DFT results

We ran RPBE//rev-vdW-DF2 on scission of surface-bound SiF(CH3)3 into surface-bound SiF(CH3)2 and CH3 on Mo(110) (remark: a lower path, on which other bonds change too, may exist; the reactant is unbound in this method, so this means little) and found that its activation barrier from the adsorbed reactant is 1.80 eV. When Ru(cyclo-CH2CHCHCHCHCH)(CO)3* → Ru(CO)3* + cyclo-CH2CHCHCHCHCH* on Ru(10-11) is calculated with rev-vdW-DF2 (remark: this method missed its lab check; the barrier may be too low, as DFT didn't follow the whole path), the activation barrier from the adsorbed reactant is 0.20 eV. When SiHCl(a) → SiH(a) + Cl(a) on the Rh(111) facet is calculated with r²SCAN+rVV10//rev-vdW-DF2 (remark: the same calculation in rev-vdW-DF2 missed its lab check; the slab's lower magnetic state isn't used), the activation barrier from the adsorbed reactant is 0.11 eV.